Computed values

## Ag2CdGeS2Se2 (space group Fmm2)
DFT-PBEsol results
formation energy: -0.30 eV per atom

## Si2CP4 (space group Aea2)
DFT-r2SCAN results
formation energy: 0.29 eV per atom

## PbSnSeTe (space group P2/m)
vdW-DF2 results
formation energy: -0.49 eV per atom

## CsSrCaO6Br (space group R3)
r²SCAN-L results
remark: doubtful: it includes the strain energy of another functional's geometry
formation energy: -1.32 eV per atom

## ScHf3C2S2 (space group P3m1)
DFT-HSE06 results
remark: doubtful: it includes the strain energy of another functional's geometry
formation energy: -1.50 eV per atom

## Sr4CaCd (space group P4/mmm)
r²SCAN+D3(BJ) results
formation energy: -0.10 eV per atom

## Pb7S5SeTe (space group R3m)
DFT-PBEsol results
formation energy: -0.52 eV per atom

## TaTiCo3Al3 (space group Pmm2)
MACE-MPA-0 (machine-learned potential) results
formation energy: -0.28 eV per atom

## K2PbSnGeSe4 (space group Cm)
DFT (LDA) results
remark: doubtful: it includes the strain energy of another functional's geometry
formation energy: -0.72 eV per atom

## RhNiAgIr3 (space group Amm2)
BEEF-vdW results
formation energy: 0.37 eV per atom

## Mn2IrCo2PdGa2 (space group P-4m2)
SevenNet-l3i5 (machine-learned potential) results
formation energy: -0.32 eV per atom

## L12 Cu3Ag
RPA@r²SCAN results
remark: doubtful: it includes the strain energy of another functional's geometry
formation energy: 0.08 eV per atom

## Ti2NbRu3 (space group Amm2)
DFT-r2SCAN results
remark: doubtful: it includes the strain energy of another functional's geometry
formation energy: -0.25 eV per atom

## Ge3Si4C3 (space group R3m)
MS2 results
remark: doubtful: it includes the strain energy of another functional's geometry
formation energy: 0.44 eV per atom

## Pt4In3Ge (space group I4/mmm)
DFT-r2SCAN results
formation energy: -0.34 eV per atom

## Cd2GeO4 (cadmium orthogermanate) (space group I4/mmm)
RPA@r²SCAN results
formation energy: -1.38 eV per atom